compound; space group; case; functional; remark; result
bare TiN(100); -; "reaction [C4H10O3Si]H* + MoCl5 → [C4H10O3Si]MoCl4* + HCl at a full inhibitor layer of butyltrihydroxysilane (bound by Si(nBu)(OH)3 → SiC4H11O3* + ½ H2; 5.6 per nm²), 1.78 nm² cell"; optB88-vdW//r2SCAN+rVV10; "not checked against measurements; from a constrained structure, not a true saddle; its electronic state is in doubt; the adsorbed precursor is ionized, so this holds only at about one per cell"; activation barrier (from the adsorbed state) 5.57 eV
the gas-phase dissociation MoO2Cl(OtBu)⁻ → MoOCl(OtBu) + O⁻; -; -; ωB97M-V//ωB97X-D3(BJ); not checked against measurements; dissociation energy at 0 K 6.63 eV
gas-phase oxidative-addition pathway from PtCl2(CO) + SiH2Cl2 to Pt(SiH2Cl)Cl3(CO); -; -; CCSD(T)//ωB97X-D3(BJ); "the same calculation in ωB97M-V missed its lab check on transition metals' reaction enthalpies; a species has a lower, rearranged form"; reaction enthalpy at 298 K -27.0 kJ/mol
copper at the coincidence-lattice interface between the (110) face of Mo and the (0001) face of Ru; -; area per solute 1.05 nm², surface cell ratio 15:16, relative rotation 24.7°, residual Ru strain 3% / 0.9%; DFT (r2SCAN); "not checked against measurements; an idealized interface, with no sites tried inside the Ru"; free-surface segregation energy from a substitutional site in bulk Mo (negative if bound) (solute on the Ru fracture surface) -0.60 eV
[Hf(C6H4O2)(OH)4]²⁻ dianion in the aqueous phase; -; "octahedral, singlet, ligand bound by 2 phenolic O; ligand, in any protonation state: catecholate"; ωB97M-V/SMD//B3LYP-D4 with no outer waters; -; "HOMO energy -7.249 eV; LUMO energy (may be a diffuse state) 0.909 eV; continuum solvation energy -805.2 kJ/mol; dipole moment (about the center of mass) 5.55 D"
loss of one O atom from adsorbed CCCHCHO to the Cu(111) surface, leaving CHCHCC* and O*; -; -; rev-vdW-DF2; not checked against measurements; reaction energy (each species adsorbed separately) 0.92 eV
adsorbed CH3OH on Al/Rh-terminated RhAl(110); -; -; RPBE//rev-vdW-DF2; the same calculation in rev-vdW-DF2 missed its lab check; "adsorption energy (negative if bound) -0.17 eV; formation energy (against CH4(g), H2O(g) and H2(g)) 1.12 eV"
adsorbed C2 on Si-terminated tetragonal WSi2(112); -; -; RPBE//rev-vdW-DF2; the same calculation in rev-vdW-DF2 missed its lab check; formation energy (against CH4(g) and H2(g)) 4.61 eV
OH-terminated α-cristobalite SiO2(101), 4.9 single SiOH/nm²; -; "reaction Mg-O-H* + Hf(NMe2)4 → Mg-O-Hf(NMe2)3* + HNMe2 (next cycle's ligand exchange; following O-H* + MgCp2 → O-Mg(C5H5)* + CpH and then O-Mg(C5H5)* + H2O → O-Mg(OH)* + CpH; the grafted Mg is bonded to two O and one OH of the surface), lateral cell area of 1.63 nm²"; ωB97M-V//r2SCAN+rVV10; "not checked against measurements; other bonds change too; the reference surface relaxed to a lower form"; adsorption energy before reaction (negative if bound) -1.92 eV
monoclinic HfO2; P21/c; interstitial W, charge +2; DFT (r2SCAN); such values missed their lab check; "initial-state O 1s binding-energy shift from the perfect crystal (one atom 3.2 Å from the defect's centre) 0.29 eV; initial-state O 1s binding-energy shift from the perfect crystal (one atom 4.1 Å from the defect's centre) 0.64 eV"
hexagonal GeO2; -; F in an interstitial position, lowest-energy structure on the migration pathway; hybrid DFT (HSE06); "a rival form or path lies close; not checked against measurements"; "lowest principal value of the elastic dipole (positive if it expands the crystal) (charge -1, Fermi level at the valence band top) 0.2 eV; middle principal value of the elastic dipole (positive if it expands the crystal) (charge -1, Fermi level at the valence band top) 3.1 eV; highest principal value of the elastic dipole (positive if it expands the crystal) (charge -1, Fermi level at the valence band top) 5.3 eV"
gaseous ZrFCl⁻; -; doublet, anion of: chlorofluorozirconium; B2GP-PLYP-D3(BJ)//ωB97X-D3(BJ); a ground state's spin is unsure; electronic energy of the quartet relative to the doublet 0.44 eV
gaseous ZrClBr3; -; name: tribromochlorozirconium; ωB97X-D3(BJ); -; "Hirshfeld charge on the Zr atom 0.53 e; Hirshfeld charge on the Cl atom -0.15 e; Hirshfeld charge on each Br atom -0.12 e"
bare cubic TaN(100), distorted; -; "surface Ta atom (bonded to H and 5 N; 0.5 Å below the adsorbate-free surface's top heavy atom; one of 3 alike) beside reacted trisilylamine (split into SiH2 (on N and Ta), 3 × H (on Ta) and H4NSi2 (on N and Ta)), coverage 0.65 per nm²"; r2SCAN ΔSCF on r2SCAN+rVV10 geometries; "its lab check passed, but had no case like this; the thin slab distorts; the surface is metastable, as it has a lower form; the slab is probably too thin, so it may be 0.4 eV off; its calibration, in a metal, may not carry over; other products may be lower"; core-level Ta 4f7/2 binding energy (from the Fermi level, calibrated to one measured line) 23.67 eV
tetragonal SnP; -; monocrystalline, zero surface specularity, mean over crystallographic orientations; RPBE + a Boltzmann size-effect model; "not checked against measurements; its bulk resistivity comes from a calculation that missed its lab check"; "square-wire resistivity at 295 K (5 nm wide) 118 μΩ cm; square-wire resistivity at 295 K (10 nm wide) 72.8 μΩ cm; square-wire resistivity at 295 K (20 nm wide) 50.2 μΩ cm; square-wire resistivity at 295 K (50 nm wide) 37.2 μΩ cm"
the reaction CH3NH* → CH2NH* + H* on Si-terminated Mo3Si(110); -; -; rev-vdW-DF2; -; "C-H distance in the transition state (breaking bond) 1.63 Å; magnitude of the transition state's imaginary frequency (rigid slab) 874 cm-1; net Bader charge on the adsorbate in the transition state -0.85 e; zero-point correction to the forward barrier -0.16 eV"